{"formula": "monoclinic CuC₅N₃H₄S", "sg": "P2₁, monoclinic", "case": "-0.5% biaxial strain in the (001) plane", "xc": "r²SCAN+D3(BJ)", "theoretical smallest direct gap [eV]": 1.484}
{"formula": "Br₅CaClGe", "case": "freestanding sheet", "xc": "HSE06@PBE", "theoretical smallest direct gap [eV]": 2.947}